{"formula": "interstitial hydrogen in low-density amorphous InGaZnO4 (5.24 g/cm³)", "case": "model 4 (168 atoms/cell)", "xc": "DD-PBE0", "remark": "a learned potential made the glass; not checked against measurements", "Ec − E(+1/-1) between the ground-state sites of the two charge states (q = -1: hydride only) [eV]": -0.16, "thermodynamic (+1/-1) level measured downwards from the conduction band minimum, with the site optimized separately for each charge state [eV]": 0.21}